First-principles data

Crystal & Symmetry & Theory & Remark & Result \\
\hline
TiW & Pm$\bar{3}$m & PBEsol & - & average DOS within approximately ±0.2 eV of the Fermi level 1.683 states/eV per atom; mean Fermi velocity ⟨v$_F$⟩ 4.441 10⁵ m/s \\
SnCdO$_2$ & Cm & r²SCAN & - & calculated energy gap 0.84 eV \\
cesium zinc trifluoride & Pm$\bar{3}$m & LDA & - & Poisson's ratio (Voigt–Reuss–Hill average) 0.303; v$_L$ (polycrystal) 4.977 km/s; transverse acoustic velocity v$_T$ in polycrystalline form 2.645 km/s; Θ$_D$ (elastic) 364.0 K \\
HfTiV$_2$Si$_4$ & Pm & PW91 & - & average DOS within approximately ±0.2 eV of the Fermi level 0.637 states/eV per atom \\
AuAgTe$_4$ & P2/c & PBE+D3 & doubtful: it includes the strain energy of another functional's geometry & E$_{form}$ -0.03 eV/atom \\
Y$_3$InAlN$_5$ & Cm & PBEsol & - & directionally averaged hole effective mass (harmonic mean) 0.591 mₑ \\
LaBiAl$_2$O$_6$ & P4$_2$/mcm & PBEsol+D3 & - & m$_e$* 0.45 mₑ \\
RbLiTa$_2$O$_6$ & Pmm2 & optB88-vdW & - & calculated minimum direct band gap 2.482 eV \\